Simulation summary

According to r2SCAN+SOC, a neutral Pt vacancy in Ba4PtPdBr2 in P2/m (32-atom cell) has a mean density of states in a window of roughly ±0.4 eV centred on E$_{F}$ of 0.554 states/eV per atom. According to PBEsol, a neutral Rh vacancy (4-fold site) in Mg4Rh7As6 in Im-3m (34-atom cell) has a mean density of states in a window of roughly ±0.4 eV centred on E$_{F}$ of 0.358 states/eV per atom. According to vdW-DF-cx, a neutral Cu vacancy (site 3 of 3) in RuCu3Al8 in C222 (36-atom cell) has a mean density of states in a window of roughly ±0.4 eV centred on E$_{F}$ of 0.420 states/eV per atom. According to HSE06, a neutral vacancy on the lanthanum sublattice (V$_\text{La}$) (14-fold site) in La$_{5}$Ag$_{2}$Zn in I4/mcm (supercell size: 32 atoms) has a mean density of states in a window of roughly ±0.4 eV centred on E$_{F}$ of 0.923 states/eV per atom. According to vdW-DF-C09, Mg3Y2Co2 in P2/m has a mean density of states in a window of roughly ±0.4 eV centred on E$_{F}$ of 0.876 states/eV per atom. At the LDA level, 1T-VSe$_{2}$ shows a mean density of states in a window of roughly ±0.4 eV centred on E$_{F}$ of 0.720 states/eV per atom, an electron spin polarization in an energy window around E$_{F}$ of 20.05 % and a maximum site-projected spin moment of 0.855 Bohr magnetons. At the WC level, a fluorine-for-oxygen substitution (F$_\text{O}$) in YCu$_{3}$O$_{4}$ in Pm$\bar{3}$n (1 out of 16) shows a mean density of states in a window of roughly ±0.4 eV centred on E$_{F}$ of 0.385 states/eV per atom. At the GAM level, a neutral nitrogen interstitial (N$_\text{i}$) in NbTi$_{5}$Si$_{6}$ in Immm (supercell size: 24 atoms) shows a mean density of states in a window of roughly ±0.4 eV centred on E$_{F}$ of 0.583 states/eV per atom. At the mBEEF level, an arsenic-for-germanium substitution (As$_\text{Ge}$) (site 1 of 13) in ordered Sn$_{0.5}$Ge$_{6.5}$C in Cm (1 out of 39) shows a mean density of states in a window of roughly ±0.4 eV centred on E$_{F}$ of 0.159 states/eV per atom. According to PBEsol, Pt$_{12}$HfIn$_{7}$ in P3m1 (intermediate pair configuration) has a mean density of states in a window of roughly ±0.4 eV centred on E$_{F}$ of 0.243 states/eV per atom. According to SOGGA, a cobalt-for-nickel substitution (Co$_\text{Ni}$) in LaRh$_{2}$NiB in P2/m (1 out of 6) has a mean density of states in a window of roughly ±0.4 eV centred on E$_{F}$ of 0.272 states/eV per atom. According to r2SCAN+SOC, Mg4La2PdAu in Amm2 has a mean density of states in a window of roughly ±0.4 eV centred on E$_{F}$ of 0.572 states/eV per atom. At the r2SCAN+SOC level, RhCu$_{2}$In in P4/mmm shows a mean density of states in a window of roughly ±0.4 eV centred on E$_{F}$ of 0.270 states/eV per atom. At the rVV10 level, a vanadium-for-niobium substitution (site 1 of 2) in NbSe$_{2}$ in P6$_{3}$/mmc (1 out of 12) shows a mean density of states in a window of roughly ±0.4 eV centred on E$_{F}$ of 0.660 states/eV per atom, an electron spin polarization in an energy window around E$_{F}$ of 3.25 %, a cell spin magnetic moment of 1.33 Bohr magnetons and a maximum site-projected spin moment of 1.201 Bohr magnetons. At the HISS level, a neutral vacancy on the zirconium sublattice (V$_\text{Zr}$) (site 2 of 2) in Zr$_{4}$C$_{2}$SbS in P$\bar{6}$m2 (supercell size: 32 atoms) shows a mean density of states in a window of roughly ±0.4 eV centred on E$_{F}$ of 0.301 states/eV per atom. At the BEEF-vdW level, neutral silicon on the gold site (Si$_\text{Au}$) (8-fold site) in BaAu$_{3}$Si in C2/m (supercell size: 30 atoms) shows a mean density of states in a window of roughly ±0.4 eV centred on E$_{F}$ of 0.380 states/eV per atom.